Relaxed structures from a DFT study of the reaction AsH2C(CH3)3(g) + CH3* → AsHC(CH3)3* + CH4(g) (exchange with a surface group; the molecule's H atom bonds to the surface group's C atom, and the rest of the molecule stays on the surface) at a surface Ga atom on otherwise clean GaAs(111)A-2×2

They can include metastable forms and reference structures, such as a clean host or a free molecule. Learned potentials proposed many of the starting structures, and made any amorphous part.

A slab (As49C4Ga45H20), relaxed in r2SCAN+rVV10 with the first 33 atoms held:
118
Lattice="13.834 0 0 6.917 11.9806 0 0 0 30" pbc="T T F"
H 6.917 0 6
H 3.458 1.997 6
H 10.375 1.997 6
H 13.834 3.994 6
H 3.459 5.99 6
H 10.376 5.99 6
H 6.917 7.987 6
H 10.376 9.984 6
H 17.293 9.984 6
As 0 0 7.53
As 6.917 0 7.53
As 3.458 1.997 7.53
As 10.375 1.997 7.53
As 6.917 3.994 7.53
As 13.834 3.994 7.53
As 3.459 5.99 7.53
As 10.376 5.99 7.53
As 6.917 7.987 7.53
As 13.834 7.987 7.53
As 10.376 9.984 7.53
As 17.293 9.984 7.53
Ga 2.306 0 8.345
Ga 9.223 0 8.345
Ga 5.764 1.997 8.345
Ga 12.681 1.997 8.345
Ga 2.306 3.994 8.345
Ga 9.223 3.994 8.345
Ga 5.764 5.99 8.345
Ga 12.681 5.99 8.345
Ga 9.223 7.987 8.345
Ga 16.14 7.987 8.345
Ga 5.764 9.984 8.345
Ga 12.681 9.984 8.345
As 2.356 0.002 10.797
As 9.222 0 10.766
As 5.73 1.95 10.792
As 12.655 2.045 10.795
As 9.277 3.994 10.794
As 16.138 3.995 10.768
As 12.659 5.95 10.79
As 5.737 6.036 10.795
As 9.223 7.988 10.767
As 16.194 7.985 10.795
As 5.741 9.932 10.792
As 12.655 10.032 10.796
Ga 8.052 2.014 11.552
Ga 14.977 1.983 11.573
Ga 4.627 3.994 11.567
Ga 8.061 5.973 11.562
Ga 14.979 6.007 11.576
Ga 11.548 7.988 11.564
Ga 8.062 10 11.572
Ga 14.98 9.965 11.565
Ga 18.468 11.975 11.553
Ga 11.534 4.004 11.712
Ga 4.611 7.986 11.722
Ga 11.525 11.979 11.722
As 8.058 1.981 14.005
As 14.989 2.021 14.026
As 4.59 3.993 14.023
As 8.077 6.008 14.018
As 14.981 5.956 14.027
As 11.516 7.991 14.017
As 8.07 9.981 14.024
As 14.999 9.99 14.019
As 18.442 11.96 14.003
As 11.54 4.012 14.127
As 4.611 7.982 14.14
As 11.522 11.978 14.14
Ga 13.836 0.02 14.818
Ga 10.372 1.979 14.788
Ga 6.913 3.998 14.789
Ga 13.839 7.976 14.796
Ga 3.44 2.014 14.93
Ga 10.363 6.018 14.923
Ga 17.268 5.971 14.926
Ga 6.941 7.992 14.927
Ga 10.359 9.96 14.929
Ga 17.285 9.998 14.931
Ga 13.854 11.97 14.915
Ga 13.846 3.976 14.988
As 10.5 2.101 17.239
As 6.851 3.994 17.301
As 13.838 7.973 17.295
As 6.934 11.969 17.285
As 3.301 2.239 17.42
As 14.138 3.991 17.429
As 17.136 5.747 17.416
Ga 5.652 6.179 17.441
As 10.248 6.316 17.41
As 7.234 7.969 17.415
Ga 16.315 7.997 17.448
As 10.25 9.731 17.417
Ga 12.611 10.111 17.442
As 17.191 10.226 17.418
As 14.119 11.973 17.404
Ga 5.65 1.808 17.451
Ga 9.272 4.146 17.478
Ga 12.602 5.801 17.477
Ga 5.726 9.827 17.467
Ga 9.396 11.961 17.455
H 9.58 1.04 17.791
Ga 12.809 2.078 18.196
H 15.263 2.721 19.929
H 1.112 0.21 20.159
As 12.282 1.697 20.547
H 11.992 3.181 20.762
C 14.992 2.84 20.981
H 14.525 3.82 21.095
C 0.898 0.363 21.221
C 14.083 1.721 21.468
H 2.089 2.839 21.563
H 7.179 11.521 21.557
H 1.846 0.298 21.766
C 13.791 1.895 22.957
H 13.315 2.857 23.162
H 13.138 1.106 23.335
H 14.729 1.858 23.523

A slab (As49C4Ga45H20), relaxed in r2SCAN+rVV10 with the first 33 atoms held:
118
Lattice="13.834 0 0 6.917 11.9806 0 0 0 30" pbc="T T F"
H 6.917 0 6
H 3.458 1.997 6
H 10.375 1.997 6
H 13.834 3.994 6
H 3.459 5.99 6
H 10.376 5.99 6
H 6.917 7.987 6
H 10.376 9.984 6
H 17.293 9.984 6
As 0 0 7.53
As 6.917 0 7.53
As 3.458 1.997 7.53
As 10.375 1.997 7.53
As 6.917 3.994 7.53
As 13.834 3.994 7.53
As 3.459 5.99 7.53
As 10.376 5.99 7.53
As 6.917 7.987 7.53
As 13.834 7.987 7.53
As 10.376 9.984 7.53
As 17.293 9.984 7.53
Ga 2.306 0 8.345
Ga 9.223 0 8.345
Ga 5.764 1.997 8.345
Ga 12.681 1.997 8.345
Ga 2.306 3.994 8.345
Ga 9.223 3.994 8.345
Ga 5.764 5.99 8.345
Ga 12.681 5.99 8.345
Ga 9.223 7.987 8.345
Ga 16.14 7.987 8.345
Ga 5.764 9.984 8.345
Ga 12.681 9.984 8.345
As 2.357 0 10.796
As 9.222 0 10.766
As 5.729 1.95 10.792
As 12.655 2.045 10.795
As 9.277 3.994 10.794
As 16.137 3.995 10.768
As 12.659 5.95 10.791
As 5.737 6.036 10.796
As 9.222 7.988 10.768
As 16.194 7.985 10.795
As 5.741 9.932 10.792
As 12.655 10.031 10.796
Ga 1.143 1.981 11.572
Ga 8.051 2.013 11.552
Ga 4.627 3.994 11.567
Ga 8.061 5.974 11.562
Ga 14.979 6.007 11.575
Ga 11.547 7.988 11.564
Ga 8.062 10 11.573
Ga 14.979 9.965 11.565
Ga 18.469 11.974 11.553
Ga 11.533 4.004 11.712
Ga 4.611 7.986 11.723
Ga 11.525 11.979 11.722
As 8.058 1.98 14.005
As 14.99 2.017 14.024
As 4.59 3.994 14.023
As 8.077 6.008 14.018
As 14.981 5.957 14.025
As 11.516 7.99 14.017
As 8.07 9.981 14.026
As 14.998 9.989 14.019
As 18.444 11.958 14.003
As 11.539 4.011 14.127
As 4.61 7.981 14.141
As 11.522 11.978 14.14
Ga 13.836 0.019 14.825
Ga 10.372 1.976 14.787
Ga 6.913 3.999 14.789
Ga 13.839 7.976 14.796
Ga 3.441 2.015 14.93
Ga 10.364 6.018 14.923
Ga 17.267 5.97 14.929
Ga 6.941 7.991 14.928
Ga 10.358 9.96 14.929
Ga 17.285 9.997 14.931
Ga 13.853 11.969 14.915
Ga 13.846 3.974 14.978
As 10.498 2.101 17.238
As 6.849 3.995 17.301
As 13.838 7.975 17.294
As 6.931 11.975 17.291
Ga 5.649 1.808 17.45
As 3.3 2.239 17.418
As 14.138 3.993 17.417
As 17.132 5.746 17.421
Ga 5.649 6.18 17.444
As 10.249 6.315 17.41
As 7.231 7.97 17.414
As 10.248 9.731 17.418
Ga 12.609 10.112 17.442
As 17.19 10.228 17.417
As 14.118 11.973 17.404
Ga 9.27 4.146 17.479
Ga 12.604 5.805 17.476
Ga 16.316 7.998 17.45
Ga 5.726 9.831 17.471
Ga 9.391 11.961 17.456
H 9.583 1.038 17.792
Ga 12.803 2.092 18.195
H 1.52 1.3 19.929
H 14.754 3.7 20.221
As 12.308 1.667 20.541
H 11.705 3.055 20.732
H 0.913 0.045 21.027
C 1.26 1.081 20.968
C 14.532 3.497 21.271
C 14.053 2.068 21.486
H 2.179 1.16 21.561
H 13.791 4.224 21.61
H 15.453 3.667 21.844
C 13.789 1.821 22.97
H 13.461 0.797 23.157
H 13.023 2.498 23.356
H 14.707 1.993 23.543

A slab (As49C4Ga45H20), relaxed in r2SCAN+rVV10 with the first 33 atoms held:
118
Lattice="13.834 0 0 6.917 11.9806 0 0 0 30" pbc="T T F"
H 6.917 0 6
H 3.458 1.997 6
H 10.375 1.997 6
H 13.834 3.994 6
H 3.459 5.99 6
H 10.376 5.99 6
H 6.917 7.987 6
H 10.376 9.984 6
H 17.293 9.984 6
As 0 0 7.53
As 6.917 0 7.53
As 3.458 1.997 7.53
As 10.375 1.997 7.53
As 6.917 3.994 7.53
As 13.834 3.994 7.53
As 3.459 5.99 7.53
As 10.376 5.99 7.53
As 6.917 7.987 7.53
As 13.834 7.987 7.53
As 10.376 9.984 7.53
As 17.293 9.984 7.53
Ga 2.306 0 8.345
Ga 9.223 0 8.345
Ga 5.764 1.997 8.345
Ga 12.681 1.997 8.345
Ga 2.306 3.994 8.345
Ga 9.223 3.994 8.345
Ga 5.764 5.99 8.345
Ga 12.681 5.99 8.345
Ga 9.223 7.987 8.345
Ga 16.14 7.987 8.345
Ga 5.764 9.984 8.345
Ga 12.681 9.984 8.345
As 2.357 0.002 10.797
As 9.222 0 10.766
As 5.731 1.951 10.793
As 12.655 2.045 10.795
As 9.278 3.994 10.795
As 16.138 3.995 10.768
As 12.659 5.949 10.791
As 5.735 6.036 10.795
As 9.223 7.987 10.766
As 16.193 7.985 10.796
As 5.741 9.932 10.791
As 12.655 10.033 10.795
Ga 8.053 2.014 11.554
Ga 14.977 1.984 11.573
Ga 4.628 3.994 11.569
Ga 8.059 5.973 11.56
Ga 14.979 6.006 11.577
Ga 11.549 7.988 11.561
Ga 8.063 9.999 11.569
Ga 14.979 9.965 11.565
Ga 18.468 11.974 11.551
Ga 4.609 -0.001 11.722
Ga 11.535 4.002 11.716
Ga 4.611 7.986 11.723
As 8.061 1.98 14.009
As 14.989 2.019 14.026
As 4.59 3.992 14.026
As 8.075 6.007 14.014
As 14.981 5.955 14.028
As 11.518 7.991 14.012
As 8.073 9.978 14.02
As 14.999 9.991 14.019
As 18.443 11.959 14
As 11.539 4.009 14.132
As 4.61 7.981 14.141
As 11.522 11.979 14.14
Ga 13.837 0.015 14.812
Ga 10.374 1.973 14.798
Ga 6.914 3.998 14.791
Ga 13.84 7.976 14.793
Ga 3.439 2.013 14.934
Ga 10.362 6.02 14.915
Ga 17.268 5.97 14.929
Ga 6.941 7.991 14.925
Ga 10.36 9.959 14.928
Ga 17.285 9.998 14.93
Ga 13.853 11.971 14.915
Ga 13.846 3.974 14.991
As 10.509 2.104 17.251
As 6.851 3.994 17.303
As 13.839 7.982 17.293
As 6.931 11.97 17.273
As 3.294 2.239 17.425
As 14.135 4.003 17.436
As 17.136 5.747 17.421
Ga 5.653 6.179 17.442
As 10.243 6.325 17.393
As 7.234 7.97 17.412
Ga 16.317 7.998 17.449
As 10.25 9.734 17.415
Ga 12.608 10.119 17.441
As 17.192 10.228 17.417
As 14.119 11.978 17.405
Ga 5.644 1.809 17.452
Ga 9.274 4.151 17.474
Ga 12.6 5.819 17.465
Ga 5.727 9.829 17.466
Ga 9.387 11.963 17.461
H 9.593 1.047 17.818
Ga 12.819 2.084 18.194
H 11.344 4.213 19.697
H 11.51 0.89 20.517
H 13.732 4.501 20.489
As 12.873 1.57 20.579
H 10.2 3.218 20.614
C 11.046 3.905 20.704
H 10.7 4.803 21.232
C 12.21 3.27 21.45
C 13.395 4.231 21.493
H 14.244 3.8 22.027
H 13.106 5.153 22.009
H 10.937 2.204 22.86
C 11.783 2.895 22.867
H 12.598 2.428 23.421
H 11.477 3.795 23.413

A slab (As49C4Ga45H20), relaxed in r2SCAN+rVV10 with the first 33 atoms held:
118
Lattice="13.834 0 0 6.917 11.9806 0 0 0 30" pbc="T T F"
H 6.917 0 6
H 3.458 1.997 6
H 10.375 1.997 6
H 13.834 3.994 6
H 3.459 5.99 6
H 10.376 5.99 6
H 6.917 7.987 6
H 10.376 9.984 6
H 17.293 9.984 6
As 0 0 7.53
As 6.917 0 7.53
As 3.458 1.997 7.53
As 10.375 1.997 7.53
As 6.917 3.994 7.53
As 13.834 3.994 7.53
As 3.459 5.99 7.53
As 10.376 5.99 7.53
As 6.917 7.987 7.53
As 13.834 7.987 7.53
As 10.376 9.984 7.53
As 17.293 9.984 7.53
Ga 2.306 0 8.345
Ga 9.223 0 8.345
Ga 5.764 1.997 8.345
Ga 12.681 1.997 8.345
Ga 2.306 3.994 8.345
Ga 9.223 3.994 8.345
Ga 5.764 5.99 8.345
Ga 12.681 5.99 8.345
Ga 9.223 7.987 8.345
Ga 16.14 7.987 8.345
Ga 5.764 9.984 8.345
Ga 12.681 9.984 8.345
As 2.36 -0.001 10.794
As 5.73 1.954 10.794
As 12.655 2.044 10.796
As 9.275 3.996 10.797
As 16.139 3.995 10.767
As 5.736 6.036 10.796
As 12.658 5.951 10.79
As 9.219 7.987 10.767
As 16.196 7.986 10.794
As 5.741 9.93 10.792
As 12.653 10.03 10.796
As 16.138 11.979 10.766
Ga 18.469 11.972 11.549
Ga 1.147 1.979 11.562
Ga 8.053 2.012 11.551
Ga 4.626 3.997 11.577
Ga 8.057 5.976 11.573
Ga 14.979 6.008 11.57
Ga 11.543 7.987 11.564
Ga 8.062 10.002 11.571
Ga 14.977 9.962 11.563
Ga 4.611 0 11.722
Ga 11.533 4.004 11.707
Ga 4.611 7.984 11.729
As 1.169 2.006 14.019
As 8.047 1.988 14.005
As 4.585 4.009 14.03
As 8.06 6.014 14.027
As 15.023 5.981 14.018
As 11.511 7.986 14.019
As 8.07 9.946 14.021
As 14.991 9.989 14.016
As 18.442 11.954 14.006
As 11.544 4.023 14.129
As 4.609 7.982 14.142
As 11.525 11.979 14.141
Ga 10.366 1.983 14.754
Ga 6.902 4.009 14.808
Ga 13.834 7.971 14.792
Ga 6.934 11.969 14.784
Ga 3.456 2.021 14.933
Ga 13.881 4.002 14.908
Ga 10.342 6.02 14.926
Ga 10.357 9.961 14.924
Ga 17.274 9.988 14.926
Ga 13.856 11.969 14.92
Ga 3.466 5.986 14.999
Ga 6.912 7.979 14.982
As 10.448 2.094 17.251
As 6.796 4.006 17.28
As 13.828 7.969 17.292
As 6.956 11.887 17.298
As 3.317 2.236 17.426
As 14.209 4.037 17.402
As 3.346 5.759 17.437
As 10.234 6.271 17.422
As 7.208 7.955 17.417
As 10.24 9.708 17.413
Ga 12.6 10.107 17.438
As 17.151 10.211 17.408
Ga 9.445 11.96 17.449
As 14.117 11.959 17.407
Ga 5.679 1.817 17.468
Ga 12.855 2.085 17.484
Ga 9.175 4.134 17.536
Ga 12.593 5.814 17.451
Ga 16.31 7.956 17.463
Ga 5.664 9.739 17.461
H 9.782 0.837 17.756
Ga 5.677 6.158 18.114
H 18.085 8.134 19.817
H 6.652 8.67 20.422
As 6.151 5.669 20.474
H 4.914 4.787 20.606
H 17.152 6.963 20.76
C 17.905 7.752 20.826
C 6.417 8.353 21.442
H 17.487 8.576 21.418
C 5.362 7.251 21.459
H 7.347 8.025 21.911
H 6.052 9.228 21.992
H 4.341 6.013 22.929
C 5.098 6.799 22.892
H 6.006 6.418 23.365
H 4.737 7.644 23.49
